{"formula": "BiSbSeTe2", "case": "ultrathin sheet, uniaxially strained in-plane by +3%, normal to a shortest lattice vector", "xc": "PW91", "ionization potential [eV]": 5.1}
{"formula": "GaSe", "case": "ultrathin sheet, +2.4% in-plane biaxial strain", "xc": "PBEsol", "ionization potential [eV]": 5.8}
{"formula": "SnGeS2Se2", "case": "sheet", "xc": "PBEsol", "ionization potential [eV]": 5.8}
{"formula": "YOCl", "case": "ultrathin sheet, with the lattice vectors of BiOCl", "xc": "PBE", "ionization potential [eV]": 7.7}
{"formula": "WMoSe3Te", "case": "ultrathin sheet, +1.5% uniaxial strain along the shortest lattice vector, other dimensions fixed", "xc": "rev-vdW-DF2", "remark": "doubtful", "ionization potential [eV]": 5.5}
{"formula": "CoCl2", "case": "ultrathin sheet, +4% uniaxial strain along the shortest lattice vector, other dimensions fixed", "xc": "WC", "ionization potential [eV]": 6.3}
{"formula": "GaTe", "case": "ultrathin sheet, +1.5% in-plane biaxial strain", "xc": "rev-vdW-DF2", "ionization potential [eV]": 5.3}
{"formula": "GeS", "case": "ultrathin sheet, +1% in-plane biaxial strain", "xc": "MS2", "ionization potential [eV]": 5.4}
{"formula": "Hf2TiS6", "case": "ultrathin sheet", "xc": "rev-vdW-DF2", "ionization potential [eV]": 6.3}
{"formula": "ZrSnSe4", "case": "ultrathin sheet", "xc": "HSE06", "ionization potential [eV]": 6.4}
{"formula": "TiSn3S8", "case": "ultrathin sheet, with the lattice vectors of ZrSn3S8", "xc": "PBE", "ionization potential [eV]": 6.5}
{"formula": "InF", "case": "ultrathin sheet", "xc": "vdW-DF-cx", "ionization potential [eV]": 4.9}
{"formula": "Bi2InSbTe6", "case": "ultrathin sheet", "xc": "PBE", "remark": "doubtful", "ionization potential [eV]": 5.1}
{"formula": "Cd3ZnCl8", "case": "sheet", "xc": "HSE06@PBE", "ionization potential [eV]": 8.7}
{"formula": "WS2", "case": "ultrathin sheet", "xc": "r²SCAN", "ionization potential [eV]": 5.9}
{"formula": "GeSnI4", "case": "sheet", "xc": "HSE06+D3(BJ)", "ionization potential [eV]": 6.3}